Calculated properties

When C5H7Br2ClN2O (P21/c) is calculated with r2SCAN+rVV10, the electron mass (at 17° from c) is 2.8 m_e, the electron mass (at 17° from the normal to the bc plane) is 6.6 m_e and the electron mass (along b) is 18 m_e.
When LaCoIrO6 (P312) is calculated with r2SCAN+U, the electron mass (in the ab plane) is 9.3 m_e and the electron mass (along c) is 6.3 m_e.
We ran r²SCAN on CsCrH4 (C2/m) and found that its electron mass (at 24° from c) is 0.71 m_e, its electron mass (at 16° from [101]) is 2.2 m_e and its electron mass (along b) is 3.1 m_e.
When Rb2KNpSe4 (P2/m) is calculated with r2SCAN+rVV10, the electron mass (along b) is 1.6 m_e and the electron mass (along [10−1]) is 3.2 m_e.
We ran r2SCAN+rVV10 on C18H15ClN2O2S (P-1) and found that its electron mass (at 14° from [1−10]) is 3.2 m_e, its electron mass (at 11° from [111]) is 15 m_e and its electron mass (at 23° from [01−1]) is 20 m_e.
We ran r2SCAN+rVV10 on Sr8As5Cl (I-4) and found that its electron mass (in the ab plane) is 0.58 m_e and its electron mass (along c) is 0.18 m_e.
When matlockite-type strontium fluoride chloride (P4/nmm) is calculated with r²SCAN, the electron mass (in the ab plane) is 0.47 m_e and the electron mass (along c) is 0.89 m_e.
When Mn6O7F5 (P1) is calculated with r2SCAN+U, the electron mass (at 16° from [1−10]) is 0.51 m_e and the electron mass (at 16° from [110]) is 2.7 m_e.